First-principles data

## Ca$_{3}$PdSn$_{5}$ [P$\bar{6}$2m, No. 189]
r²SCAN results
electric field gradient (EFG) V$_{zz}$ at calcium nuclei: -0.42 ×10²¹ V/m²
η$_{Q}$(Ca): 0.58
absolute value of the nuclear quadrupole coupling constant of calcium: 0.412 MHz
highest nuclear quadrupole resonance frequency of calcium: 0.085 MHz
electric field gradient (EFG) V$_{zz}$ at palladium nuclei: -0.63 ×10²¹ V/m²
η$_{Q}$(Pd): 0.00

## Hf$_{6}$CuSb$_{2}$ [P$\bar{6}$2m, No. 189]
r²SCAN results
electric field gradient (EFG) V$_{zz}$ at copper nuclei: -1.13 ×10²¹ V/m²
η$_{Q}$(Cu): 0.00
absolute value of the nuclear quadrupole coupling constant of copper: 6.03 MHz
highest nuclear quadrupole resonance frequency of copper: 3.02 MHz
electric field gradient (EFG) V$_{zz}$ at antimony nuclei: 0.87 ×10²¹ V/m²
η$_{Q}$(Sb): 0.00

## LaAg6Al2 [P4/mmm]
r²SCAN results
electric field gradient (EFG) V$_{zz}$ at lanthanum nuclei: 4.80 ×10²¹ V/m²
η$_{Q}$(La): 0.00
absolute value of the nuclear quadrupole coupling constant of lanthanum: 23.9 MHz
highest nuclear quadrupole resonance frequency of lanthanum: 5.12 MHz
electric field gradient (EFG) V$_{zz}$ at aluminum nuclei: 0.31 ×10²¹ V/m²
η$_{Q}$(Al): 0.00

## Y$_{3}$FeGa$_{3}$Ge$_{2}$ [P$\bar{6}$2m, No. 189]
r²SCAN results
electric field gradient (EFG) V$_{zz}$ at yttrium nuclei: -2.36 ×10²¹ V/m²
η$_{Q}$(Y): 0.02
electric field gradient (EFG) V$_{zz}$ at iron nuclei: -1.79 ×10²¹ V/m²
η$_{Q}$(Fe): 0.00
electric field gradient (EFG) V$_{zz}$ at gallium nuclei: -9.47 ×10²¹ V/m²
η$_{Q}$(Ga): 0.06

## Cu$_{3}$OF$_{5}$ [P2$_{1}$, No. 4]
r²SCAN results
electric field gradient (EFG) V$_{zz}$ at oxygen nuclei: -16.3 ×10²¹ V/m²
η$_{Q}$(O): 0.34
absolute value of the nuclear quadrupole coupling constant of oxygen: 10.1 MHz
highest nuclear quadrupole resonance frequency of oxygen: 2.96 MHz

## Rb$_{2}$MnV$_{2}$O$_{7}$ [P4$_{2}$/mnm, No. 136]
r²SCAN+U results
electric field gradient (EFG) V$_{zz}$ at manganese nuclei: 3.39 ×10²¹ V/m²
η$_{Q}$(Mn): 0.00
absolute value of the nuclear quadrupole coupling constant of manganese: 27.1 MHz
highest nuclear quadrupole resonance frequency of manganese: 8.12 MHz
electric field gradient (EFG) V$_{zz}$ at vanadium nuclei: 3.53 ×10²¹ V/m²
η$_{Q}$(V): 0.45

## KNaZnP$_{2}$O$_{7}$ [P2$_{1}$/c, No. 14]
r²SCAN results
electric field gradient (EFG) V$_{zz}$ at potassium nuclei: -1.82 ×10²¹ V/m²
η$_{Q}$(K): 0.93
absolute value of the nuclear quadrupole coupling constant of potassium: 2.65 MHz
highest nuclear quadrupole resonance frequency of potassium: 1.51 MHz
electric field gradient (EFG) V$_{zz}$ at sodium nuclei: 0.85 ×10²¹ V/m²
η$_{Q}$(Na): 0.97

## Fe$_{2}$Al [I4/mmm, No. 139]
r²SCAN results
electric field gradient (EFG) V$_{zz}$ at iron nuclei: 0.54 ×10²¹ V/m²
η$_{Q}$(Fe): 0.00
electric field gradient (EFG) V$_{zz}$ at aluminum nuclei: -1.14 ×10²¹ V/m²
η$_{Q}$(Al): 0.00
absolute value of the nuclear quadrupole coupling constant of aluminum: 4.04 MHz
highest nuclear quadrupole resonance frequency of aluminum: 1.21 MHz

## SrRuTaO$_{6}$ [P312, No. 149]
r²SCAN results
electric field gradient (EFG) V$_{zz}$ at oxygen nuclei: 5.78 ×10²¹ V/m²
η$_{Q}$(O): 0.23
absolute value of the nuclear quadrupole coupling constant of oxygen: 3.58 MHz
highest nuclear quadrupole resonance frequency of oxygen: 1.06 MHz

## CsCdH [Cmcm]
r²SCAN+rVV10 results
electric field gradient (EFG) V$_{zz}$ at hydrogen nuclei: 0.33 ×10²¹ V/m²
η$_{Q}$(H): 0.10
absolute value of the nuclear quadrupole coupling constant of hydrogen: 0.023 MHz
highest nuclear quadrupole resonance frequency of hydrogen: 0.018 MHz

## K$_{2}$CuNbSe$_{4}$ [Fddd, No. 70]
r²SCAN+rVV10 results
electric field gradient (EFG) V$_{zz}$ at selenium nuclei: 9.17 ×10²¹ V/m²
η$_{Q}$(Se): 0.29

## Pt5Si [C2/m]
r²SCAN results
electric field gradient (EFG) V$_{zz}$ at silicon nuclei: 4.68 ×10²¹ V/m²
η$_{Q}$(Si): 0.80

## YAlGe [P$\bar{6}$m2, No. 187]
r²SCAN results
electric field gradient (EFG) V$_{zz}$ at yttrium nuclei: 1.16 ×10²¹ V/m²
η$_{Q}$(Y): 0.00
electric field gradient (EFG) V$_{zz}$ at aluminum nuclei: -0.42 ×10²¹ V/m²
η$_{Q}$(Al): 0.00
absolute value of the nuclear quadrupole coupling constant of aluminum: 1.50 MHz
highest nuclear quadrupole resonance frequency of aluminum: 0.449 MHz

## ScNi$_{4}$Ga [F$\bar{4}$3m, No. 216]
r²SCAN results
electric field gradient (EFG) V$_{zz}$ at scandium nuclei: 0.00 ×10²¹ V/m²
electric field gradient (EFG) V$_{zz}$ at nickel nuclei: -4.28 ×10²¹ V/m²
η$_{Q}$(Ni): 0.00
absolute value of the nuclear quadrupole coupling constant of nickel: 16.8 MHz
highest nuclear quadrupole resonance frequency of nickel: 8.38 MHz
electric field gradient (EFG) V$_{zz}$ at gallium nuclei: 0.00 ×10²¹ V/m²

## ZnIn$_{5}$ [C2/m, No. 12]
r²SCAN results
electric field gradient (EFG) V$_{zz}$ at zinc nuclei: -1.82 ×10²¹ V/m²
η$_{Q}$(Zn): 0.97
absolute value of the nuclear quadrupole coupling constant of zinc: 5.38 MHz
highest nuclear quadrupole resonance frequency of zinc: 1.43 MHz

## ZnNb$_{6}$S$_{8}$ [P$\bar{3}$, No. 147]
r²SCAN results
electric field gradient (EFG) V$_{zz}$ at zinc nuclei: -0.86 ×10²¹ V/m²
η$_{Q}$(Zn): 0.00
absolute value of the nuclear quadrupole coupling constant of zinc: 2.55 MHz
highest nuclear quadrupole resonance frequency of zinc: 0.765 MHz
electric field gradient (EFG) V$_{zz}$ at niobium nuclei: -3.32 ×10²¹ V/m²
η$_{Q}$(Nb): 0.43

## Mg$_{3}$Ag$_{4}$In$_{2}$Ga$_{2}$ [P$\bar{3}$m1, No. 164]
r²SCAN results
electric field gradient (EFG) V$_{zz}$ at indium nuclei: 3.55 ×10²¹ V/m²
η$_{Q}$(In): 0.00
absolute value of the nuclear quadrupole coupling constant of indium: 66.2 MHz
highest nuclear quadrupole resonance frequency of indium: 11.0 MHz
electric field gradient (EFG) V$_{zz}$ at gallium nuclei: 3.67 ×10²¹ V/m²
η$_{Q}$(Ga): 0.00

## Mn$_{3}$GaC$_{2}$ [P6$_{3}$/mmc, No. 194]
r²SCAN results
electric field gradient (EFG) V$_{zz}$ at gallium nuclei: -9.98 ×10²¹ V/m²
η$_{Q}$(Ga): 0.00
absolute value of the nuclear quadrupole coupling constant of gallium: 41.3 MHz
highest nuclear quadrupole resonance frequency of gallium: 20.6 MHz
electric field gradient (EFG) V$_{zz}$ at carbon nuclei: 0.62 ×10²¹ V/m²
η$_{Q}$(C): 0.00

## Y$_{4}$Pd$_{12}$Al [Im$\bar{3}$m, No. 229]
r²SCAN results
electric field gradient (EFG) V$_{zz}$ at yttrium nuclei: -0.51 ×10²¹ V/m²
η$_{Q}$(Y): 0.00
electric field gradient (EFG) V$_{zz}$ at aluminum nuclei: 0.00 ×10²¹ V/m²

## C$_{7}$HClKNO$_{4}$ [P2$_{1}$/c, No. 14]
r²SCAN+rVV10 results
electric field gradient (EFG) V$_{zz}$ at potassium nuclei: -0.78 ×10²¹ V/m²
η$_{Q}$(K): 0.92
absolute value of the nuclear quadrupole coupling constant of potassium: 1.14 MHz
highest nuclear quadrupole resonance frequency of potassium: 0.648 MHz
electric field gradient (EFG) V$_{zz}$ at nitrogen nuclei: -7.17 ×10²¹ V/m²
η$_{Q}$(N): 0.39

## BaGa$_{2}$Cl$_{8}$ [P2/c, No. 13]
r²SCAN+rVV10 results
electric field gradient (EFG) V$_{zz}$ at barium nuclei: 4.69 ×10²¹ V/m²
η$_{Q}$(Ba): 0.87
absolute value of the nuclear quadrupole coupling constant of barium: 26.8 MHz
highest nuclear quadrupole resonance frequency of barium: 15.0 MHz
electric field gradient (EFG) V$_{zz}$ at gallium nuclei: -1.35 ×10²¹ V/m²
η$_{Q}$(Ga): 1

## Ti$_{3}$CPN [P$\bar{3}$m1, No. 164]
r²SCAN results
electric field gradient (EFG) V$_{zz}$ at carbon nuclei: 0.38 ×10²¹ V/m²
η$_{Q}$(C): 0.00
electric field gradient (EFG) V$_{zz}$ at phosphorus nuclei: -3.37 ×10²¹ V/m²
η$_{Q}$(P): 0.00
electric field gradient (EFG) V$_{zz}$ at nitrogen nuclei: 0.09 ×10²¹ V/m²
η$_{Q}$(N): 0.00

## NaCeO$_{2}$ [I4$_{1}$/amd, No. 141]
r²SCAN+U results
electric field gradient (EFG) V$_{zz}$ at sodium nuclei: 2.13 ×10²¹ V/m²
η$_{Q}$(Na): 0.00
absolute value of the nuclear quadrupole coupling constant of sodium: 5.35 MHz
highest nuclear quadrupole resonance frequency of sodium: 2.67 MHz
electric field gradient (EFG) V$_{zz}$ at oxygen nuclei: -1.82 ×10²¹ V/m²
η$_{Q}$(O): 0.76

## Ag$_{3}$Bi [P6$_{3}$/mmc, No. 194]
r²SCAN results
electric field gradient (EFG) V$_{zz}$ at silver nuclei: -1.28 ×10²¹ V/m²
η$_{Q}$(Ag): 0.03
electric field gradient (EFG) V$_{zz}$ at bismuth nuclei: -10.2 ×10²¹ V/m²
η$_{Q}$(Bi): 0.00
absolute value of the nuclear quadrupole coupling constant of bismuth: 104 MHz
highest nuclear quadrupole resonance frequency of bismuth: 17.3 MHz